Compound & Symmetry & System & Method & Result \\
\hline
BeGaSiBN$_{4}$ & I$\bar{4}$, no. 82 & Na in an interstitial position & r²SCAN, against HSE06's band edges & donor ionization energy 0.63 eV; deepest defect level measured from the nearest band edge 0.63 eV \\
Sr2P2S6 & P21/c & - & r²SCAN+rVV10 & ρ 3.02 g/cm³; energy above the lowest-energy combination of other phases -75 meV atom⁻¹; cohesive energy 4.29 eV per atom \\